Computed values

Formula; Space group; Case; Functional; Remark; Result
amorphous InGaZnO4 (cooled at 270 K/ps); -; "Zn atom (bonded to 3 O; 3.95 Å from the defect) at an O vacancy (charge 0; the missing O was bonded to 1 Ga and 2 Zn; nearest metals Ga at 1.5 Å, Zn at 1.7 Å, Zn at 1.9 Å, Ga at 2.7 Å and Ga at 2.7 Å)"; r2SCAN; "not checked against measurements; a learned potential made the glass; includes a lasting rearrangement of the glass; with the core hole its sign may differ"; "ΔEB(Zn 1s, initial state) with respect to the pristine-film Zn average 0.97 eV; Zn 1s binding energy shift in the initial-state approximation, relative to the same atom without the defect -0.04 eV"
gaseous ZnMe(OCH2CF3); -; name: methyl(2,2,2-trifluoroethoxo)zinc; binary-encounter-Bethe (BEB) theory on Hartree-Fock orbitals with an ωB97M-V threshold; not checked against measurements; "electron-impact ionisation rate coefficient for Maxwellian electrons at kT = 2 eV 1.6e-16 m³/s; electron-impact ionisation rate coefficient for Maxwellian electrons at kT = 3 eV 1.5e-15 m³/s; electron-impact ionisation rate coefficient for Maxwellian electrons at kT = 5 eV 1.1e-14 m³/s; electron-impact ionisation rate coefficient for Maxwellian electrons at kT = 10 eV 6.7e-14 m³/s"
clean (110) facet of W; -; "reaction ZrCp(NMe2)3 → C11H22N3Zr* + H* (by C-H scission; ZrCp(NMe2)3 = (cyclopentadienyl)tris(dimethylamido)zirconium) at a full inhibitor layer of aniline (bound by aniline → C6H6N* + ½ H2; 2.0 per nm²), less one molecule per cell,, 1.48 nm² cell"; optB88-vdW//r2SCAN+rVV10; not checked against measurements; "ΔE‡ relative to the separated reactants -1.01 eV; activation barrier from the adsorbed state 0.35 eV; shift of the transition-state energy by the inhibitor, inhibited less uninhibited surface, each at its best site 1.81 eV; reaction energy before product desorption, relative to the separated reactants -2.10 eV"
near-interface V_N in a pseudomorphic Al₀.₂₅Ga₀.₇₅N/GaN(0001) heterostructure; -; 1.6 Å into the GaN from interface 1, the Ga face, (0001), of GaN against Al0.25Ga0.75N; r2SCAN; "one site in one model; shallow levels aren't counted"; stable charge state q for EF anywhere in the GaN band gap 1 e
dried amorphous SiO₂ with strained, exposed Si sites and 1.4 free OH/nm²; -; band of the O-H stretch of OH bonded to Si (one mode per cell) at the reacting site before the step O-H* + HfCl4 → O-HfCl3* + HCl, 1.5 nm² cell; r2SCAN+rVV10; "such values missed their lab check in r2SCAN+rVV10; one small patch, and a learned potential made the glass"; "harmonic frequency 3845 cm-1; 0→1 transition wavenumber (Morse oscillator estimate) 3660 cm-1; ω_harm (D in place of H) 2800 cm-1"
bare monoclinic HfO2(-111); -; ordered monolayer of the thiol C6H5F9S (R-SH → RS* + H*, R = 1H,1H,2H,2H-perfluorohexyl, H* on a surface anion), 2.29 molecules per nm², 1 per cell; r2SCAN+rVV10 on rev-vdW-DF2 geometries; not checked against measurements; ΔE_rxn per molecule (vs uncoated surface + gas, negative if favourable) -2.35 eV
gas-phase cleavage of the parent ion BCl₂(NSi₂H₆)⁺ into the fragment ion BCl(NSi₂H₆)⁺ and atomic Cl; -; -; ωB97M-V//ωB97X-D3(BJ); not checked against measurements; ΔE_diss(0 K) 1.55 eV
a shorted capacitor of polar (Pca21) HfO2 (001) between Hf(0001) electrodes; -; 8 cation planes thick, hcp Hf strained to fit the film, abrupt single-domain model, polarization counted from cubic fluorite; RPBE on r2SCAN+rVV10 geometries; "the same calculation in HSE06 missed its lab check; the electrode is strained by up to 5.6%"; "n-type SBH (polarization away from the interface) 1.16 eV; electron barrier Φe at the interface with positive bound polarization charge 1.58 eV; Φp (P pointing away from the interface) 3.43 eV; hole Schottky barrier height with polarization pointing toward the interface 3.01 eV"
cubic magnesium oxide; #225; in shear on (111) along [1-10], other stresses relaxed; r2SCAN; past the first instability in r2SCAN; "strain energy at 17.5% shear strain 95.9 meV atom⁻¹; strain energy at 21% shear strain 130.8 meV atom⁻¹; strain energy at 24.5% shear strain 167.2 meV atom⁻¹; strain energy at 26.2% shear strain 184.9 meV atom⁻¹; strain energy at 28% shear strain 203.8 meV atom⁻¹; strain energy at 31.5% shear strain 239.3 meV atom⁻¹"
gas-phase reaction [Y(vinyl)3]2 → 2 Y(vinyl)3; -; -; ωB97M-V//PBE0-D3(BJ); not checked against measurements; "enthalpy of dissociation at 298 K 205.7 kJ/mol; ΔG_rxn at 298 K and 1 bar 141 kJ/mol; ΔG_rxn at 500 K and 1 bar 98 kJ/mol; ΔG_rxn at 700 K and 1 bar 58 kJ/mol"
CoSi2; Fm-3m; free-standing 3.07 nm thick (111) film, 30 atomic layers, both faces Si-terminated and cut 0.77 Å above the next Co layer; PBEsol on rescaled r2SCAN geometries; this method missed its lab check on elements' work functions; work function 5.13 eV
amorphous In-Ga-Zn oxide (In:Ga:Zn = 1:2:1); -; O atom (bonded to 2 In, 1 Ga and 1 Zn at 1.86 to 2.26 Å), defect-free, quenched sample 2; LAK on r2SCAN geometries; "such values missed their lab check; a learned potential made the glass"; ¹⁷O QCC (C_Q) 2.91 MHz
the aqueous equilibrium [Al(C2O4)(H2O)4]⁺ ⇌ [Al(C2O4)(OH)(H2O)3] + H⁺; -; ligand, in any protonation state: oxalate; ωB97M-V/C-PCM//B3LYP-D4 with no outer waters and a literature proton hydration energy; the same calculation in ωB97M-V/SMD missed its lab check; acidity constant pK_a at 25 °C -4.8
gaseous CuCl(py); -; py: pyridine; PBE0-D3(BJ); -; "coordination bond length Cu-Cl, central atom to ligand 2.061 Å; coordination bond length Cu-N, central atom to ligand 1.881 Å; IAO charge on the central Cu 0.55 e; atoms-in-molecules (AIM) charge of the central Cu atom 0.53 e"
the reaction CH2CHCCH2* → CH2CCHCH* + H* on Ir(111); -; -; harmonic transition-state theory on optB88-vdW//rev-vdW-DF2; the same calculation in rev-vdW-DF2 missed its lab check on barriers; "log10 of the forward rate coefficient in s⁻¹ at 200 °C 6.4; log10 of the forward rate coefficient in s⁻¹ at 300 °C 7.5; log10 of the forward rate coefficient in s⁻¹ at 400 °C 8.3; log10 of the reverse rate coefficient in s⁻¹ per surface site at 300 °C, for unit coverages of the reacting species 7.3"
gas-phase dissociative electron attachment e⁻ + AlMe2(O2CH) → AlMe2 + O2CH⁻; -; -; ωB97M-V//ωB97X-D3(BJ); not checked against measurements; 0 K thermochemical threshold energy 2.65 eV
Na and B co-doped wurtzite ZnO (4.17% and 4.17% of cation sites, respectively); -; stress-free, one quasi-random Zn44Na2B2O48 cell; PBEsol; not checked against measurements; √(C33^D/ρ) 6.41 km/s
the gas-phase dissociation TaCl4(OEt)⁺ → TaCl3(OEt) + Cl⁺; -; -; ωB97M-V//ωB97X-D3(BJ); not checked against measurements; ΔE_diss(0 K) 7.09 eV
amorphous mixed oxide of indium, gallium and zinc in the atomic proportions 2:2:1; -; O atom (neighbours Zn at 1.91 Å (which has 4 O), In at 2.14 Å (6 O), In at 2.18 Å (5 O), In at 2.25 Å (6 O)), defect-free, quenched sample 1, 1 eV broadening, energy scale calibrated to ZnO's measured peak; r2SCAN with half a core hole; "such values missed their lab check; a learned potential made the glass"; "O K-edge onset energy (σ = 0.25 Mb) 531.54 eV; spectral centroid Ec of the oxygen K-edge absorption in the range 528 to 548 eV 538.89 eV; O K-edge XAS peak position (1st of 3 peaks) 533.6 eV; absorption peak position E_peak at the O K edge (peak 2 of 3) 538.5 eV; O K-edge XANES peak position (peak 3 of 3) 546.5 eV"
tetragonal perovskite barium titanate; -; N incorporated on the O sublattice, on the 2c site with 2 Ti neighbours at a mean 1.99 Å; r2SCAN with HSE06 band edges; "the perfect host is probably unstable at 0 K; the host's gap is unsure; this method missed its lab check"; "transition level (2+/0) above Ev 1.34 eV; transition level (2+/0) below Ec 1.97 eV; acceptor level (0/-) above Ev 1.48 eV; acceptor level (0/-) below Ec 1.82 eV"
anatase polymorph of TiO₂; -; (112) film at 0% biaxial strain, space group I41/amd, the ideal anatase cell's axes a ≤ b, single domain at 0 K and fixed strain; LDA; the same calculation in r2SCAN+rVV10 missed its lab check; "ΔD/(ε0 ΔE) normal to the film between E = ±1 MV/cm 46.8; through-thickness polarization induced by a 1 MV/cm field 4.06 μC/cm²; ESD (1 MV/cm, field normal to film) 2.02 J/cm³"
gas-phase dissociation Ta(NEtMe)2⁻ → Ta(NEtMe) + NEtMe⁻; -; -; ωB97M-V//ωB97X-D3(BJ); "not checked against measurements; a ground state's spin is unsure"; ΔE_diss(0 K) 3.43 eV
Mo-on-Mo(110) thermal ALD (pulse sequence: Mo(acac)3, O₃, H₂); -; doses: 10 Pa for 2 s then 100 Pa for 10 s then 100 Pa for 10 s, with 5 s purges, acac: acetylacetonate; a mean-field microkinetic model on RPBE//rev-vdW-DF2 (worse than guessing on published processes); "this model missed its lab check; the precursor already loosens a ligand as it lands; the model has no sink for the precursor's carbon, so any that stays limits growth; saturation is unsure, as dense layers rebuild the surface; self-limited growth"; net Mo growth per cycle at 400 °C 0.80 atoms/nm²
freestanding ZnO thin film with (0001) orientation and 3 cation layers derived from the wurtzite structure (P63mc); -; 2×2 cell, with 2 × (OH⁻ added on the positive face and H⁺ added on the negative face) per 36 Å² cell; r2SCAN+rVV10; not checked against measurements; "polar displacement at the film center normalized to the bulk value (along the bulk polar direction) 103 %; magnitude of the in-plane cation–anion polar displacement at the film center 0.011 Å; relative cation–anion displacement at the centre of the film (positive for cations shifted towards the positive surface) 0.643 Å"